Computed values

Fe5RhIr2 (space group I4/mmm, no. 139) by r²SCAN -> magnetisation 2.05 T, spin polarisation at Fermi level -32 %
Sc6Sn2Ge (space group P-62m, no. 189) by r²SCAN -> magnetisation 0.34 T, spin polarisation at Fermi level 49 %
CaCuF4 (space group Pnc2, no. 30) by r2SCAN+U -> magnetisation 0.16 T
Na3Rh2VSe6 (space group C2/m, no. 12) by r²SCAN -> magnetisation 0.094 T
Ca2ScRhO6 (space group P2_1/c, no. 14) by r²SCAN -> magnetisation 0.20 T, spin polarisation at Fermi level -100 %
Cs3SrAs2O6 (space group P-3m1) by r²SCAN -> magnetisation 0.043 T, spin polarisation at Fermi level -100 %
BiTiS3 (space group Pnma, no. 62) by r2SCAN+rVV10 -> magnetisation 0.11 T, spin polarisation at Fermi level 94 %
BaNbV2O8 (space group C2/m, no. 12) by r2SCAN+U -> magnetisation 0.060 T, spin polarisation at Fermi level 99 %